First-principles data

bismuth niobium oxide BiNbO4 [I41/a]
functional: r2SCAN meta-GGA
average electron effective mass: 1.01 m₀

barium silver oxide BaAgO2 [P4/mmm]
functional: OFR2
density of states N(E) averaged over approximately EF ± 0.2 eV: 0.155 states/eV per atom
mean Fermi speed: 8.435 10⁵ m/s